Calculated properties

At the r2SCAN+rVV10 level, Tl₃Ac₂PuSe₆ (space group #12) shows an effective density of valence states at 300 K of 5e+20 per cm³, a distance to the next valence band of its spin of 0.00 eV and a distance to the valence top of the other spin of 0.19 eV.

At the r²SCAN level, Cs₃Ba₂NpO₆ (space group #12) shows an effective density of valence states at 300 K of 8.2e+20 per cm³, a distance to the next valence band of its spin of 0.50 eV and a distance to the valence top of the other spin of 1.95 eV.

At the r2SCAN+U+rVV10 level, K₂VCl₆ (space group #58) shows an effective density of valence states at 300 K of 8.6e+19 per cm³, a distance to the next valence band of its spin of 0.11 eV and a distance to the valence top of the other spin of 0.38 eV.

At the r2SCAN+U level, MgMn₅Cr(PO₄)₆ (space group #1) shows an effective density of valence states at 300 K of 2.2e+20 per cm³, a distance to the next valence band of its spin of 0.13 eV and a distance to the valence top of the other spin of 0.06 eV.

According to r2SCAN+rVV10, TlOsCl₅ (space group #2) has an effective density of valence states at 300 K of 2.2e+20 per cm³, a distance to the next valence band of its spin of 0.37 eV and a distance to the valence top of the other spin of 0.05 eV.

According to r2SCAN+U+rVV10, AgVI₃ (space group #148) has an effective density of valence states at 300 K of 2.2e+20 per cm³, a distance to the next valence band of its spin of 0.01 eV and a distance to the valence top of the other spin of 0.64 eV.

At the r2SCAN+U level, Mg₃Ti₄(PO₄)₆ (space group #2) shows an effective density of valence states at 300 K of 1.3e+21 per cm³, a distance to the next valence band of its spin of 0.00 eV and a distance to the valence top of the other spin of 2.44 eV.

According to r2SCAN+rVV10, K2AgPuCl8 (space group P2/m) has an effective density of valence states at 300 K of 2.7e+20 per cm³, a distance to the next valence band of its spin of 0.19 eV and a distance to the valence top of the other spin of 0.16 eV.

According to r2SCAN+U, Co₂FePaO₆ (space group #146) has an effective density of valence states at 300 K of 8.2e+20 per cm³, a distance to the next valence band of its spin of 0.00 eV and a distance to the valence top of the other spin of 0.04 eV.

At the r²SCAN level, LiSrAmTeO₆ (space group #7) shows an effective density of valence states at 300 K of 1.3e+20 per cm³, a distance to the next valence band of its spin of 0.10 eV and a distance to the valence top of the other spin of 1.86 eV.

According to r2SCAN+U, Na3InCr2O6 (space group C2/m) has an effective density of valence states at 300 K of 3.5e+20 per cm³, a distance to the next valence band of its spin of 0.00 eV and a distance to the valence top of the other spin of 1.13 eV.

According to r2SCAN+U, Li₈MnO₆ (space group #148) has an effective density of valence states at 300 K of 1.8e+20 per cm³, a distance to the next valence band of its spin of 0.09 eV and a distance to the valence top of the other spin of 0.03 eV.

At the r²SCAN level, SrTcF₆ (space group #148) shows an effective density of valence states at 300 K of 2.6e+21 per cm³, a distance to the next valence band of its spin of 0.00 eV and a distance to the valence top of the other spin of 2.46 eV.

At the r2SCAN+U level, Na₃CrCl₆ (space group #163) shows an effective density of valence states at 300 K of 1.2e+21 per cm³, a distance to the next valence band of its spin of 0.00 eV and a distance to the valence top of the other spin of 0.19 eV.

According to r²SCAN, CsRh(HF₂)F₄ (space group #2) has an effective density of valence states at 300 K of 6.6e+20 per cm³, a distance to the next valence band of its spin of 0.03 eV and a distance to the valence top of the other spin of 0.26 eV.

At the r2SCAN+U level, TlUF₅ (space group #14) shows an effective density of valence states at 300 K of 9.5e+20 per cm³, a distance to the next valence band of its spin of 0.00 eV and a distance to the valence top of the other spin of 2.16 eV.